Simulation summary

## monoclinic Bi1 Se1 Te1 (space group C2/m), gap: HSE06, wavelength: 589, thickness: 500
r2SCAN with spin-orbit coupling, by independent particles and with the shift to HSE06's gap, at long wavelengths results
index of refraction n(λ → ∞) at the independent-particle level with spin-orbit effects: 4.67
long-wavelength birefringence in the independent-particle approximation with spin-orbit coupling: 1.476

## monoclinic Bi2 Li2 Rb1 Sb1 Se3 Te3 (space group C2/m), gap: HSE06, wavelength: 500, thickness: 500
r2SCAN with spin-orbit coupling, by independent particles and with the shift to HSE06's gap, at long wavelengths results
index of refraction n(λ → ∞) at the independent-particle level with spin-orbit effects: 3.44
long-wavelength birefringence in the independent-particle approximation with spin-orbit coupling: 0.556

## monoclinic N1 O39 Pb8 Tc1 Ti15 (space group Cm), gap: HSE06, wavelength: 589, thickness: 500
r2SCAN with spin-orbit coupling, by independent particles and with the shift to HSE06's gap, at long wavelengths results
index of refraction n(λ → ∞) at the independent-particle level with spin-orbit effects: 2.20
long-wavelength birefringence in the independent-particle approximation with spin-orbit coupling: 0.127

## tetragonal H2 O4 Pb3 (space group P-42_1c), gap: HSE06, wavelength: 589, thickness: 500
r2SCAN with spin-orbit coupling, by independent particles and with the shift to HSE06's gap, at long wavelengths results
index of refraction n(λ → ∞) at the independent-particle level with spin-orbit effects: 2.19
long-wavelength birefringence in the independent-particle approximation with spin-orbit coupling: 0.035